Calculated properties

ordered ZnS0.5Se0.5 [P3m1, #156] (-0.5% uniaxial strain along [0001]) was studied in HSE06@PBE, where its calculated energy gap equals 2.5 eV. Within PBE, ZrSi [Fm-3m] is found to have an electronic DOS in a window of about ±0.2 eV centered on the Fermi energy of 0.251 states/eV per atom, a ⟨v_F⟩ of 4.396 10⁵ m/s, a G_VRH of 46.29 GPa, an aggregate Young's modulus Y (VRH) of 122.3 GPa, a C11 of 269.6 GPa and a C12 of 36.55 GPa. Within PBEsol, Ag3Zn3CdSn [Pmm2, #25] (+1.6% biaxial strain in the (100) plane) is found to have a maximum distance from Sn to its first-shell neighbors of 3.356 angstrom and an out-of-plane strain normal to (100) of -2.527 %. Within optB88-vdW, Cu2CdSiO4 [P-3m1, #164] (on the lattice of Cu2ZnSiO4) is found to have an electronic DOS in a window of about ±0.2 eV centered on the Fermi energy of 0.336 states/eV per atom. Within PBE+D3(BJ), ordered In0.375Ga0.625Te0.375Se0.625 [P3m1, #156] (+1.6% biaxial strain in the (11-20) plane, other dimensions held) is found to have a mean NN distance of 2.599 angstrom, a shortest center-to-vertex distance in the Se coordination polyhedron of 2.546 angstrom and a maximum distance from Se to its first-shell neighbors of 2.666 angstrom. Within rigid-ion Morse (force field), Sc2CaZrO6 [R3, #146] (remark: without LO-TO splitting) is found to have a highest Γ-point phonon frequency of 766 1/cm. ordered AlP0.5Sb0.5 [F-43m, #216] was studied in PBE, where its energy relative to the P-4m2 ordering equals 15.27 meV per atom. ordered WSe0.5Te1.5 [P-3m1, #164] was studied in GLLB-SC, where its m_e* equals 0.54 m0.